Formula; Symmetry; Case; Method; Remark; Result
monoclinic HfO2; P21/c; Er on Hf's site, charge -1, no free-carrier scattering, 1e20 defects/cm³, 300 K, relaxation-time approximation; r²SCAN + T-matrix and Boltzmann transport; "this method missed its lab check on dopants that give free carriers; the defect's scattering is probably a little low; the host's anharmonic force constants fit less well than usual"; "phonon frequency f_50 at 50% of the accumulated κ_ph 2.3 THz; phonon mean free path at 50% cumulative thermal conductivity 41 nm"
alpha-quartz SiO₂; -; defect pair of Cu at an interstitial site and a C dopant on an O site (Cuᵢ–C_O), μ_tot(q = -2) = 1 μB, μ_tot(q = -3) = 0 μB, q = -3 in a metastable atomic configuration; r2SCAN; "one charge is never the lowest (negative U); an unsure charge correction; such values missed their lab check"; "lattice relaxation energy in charge state -2, starting from the relaxed structure of charge state -3 1.49 eV; Huang–Rhys factor on the q = -2 potential energy surface, starting from the q = -3 structure 64; 1D effective phonon energy ħΩ, charge -2, -2/-3 CCD 19 meV; lattice relaxation energy in charge state -3, starting from the relaxed structure of charge state -2 1.74 eV; Huang–Rhys factor on the q = -3 potential energy surface, starting from the q = -2 structure 63; 1D effective phonon energy ħΩ, charge -3, -2/-3 CCD 23 meV"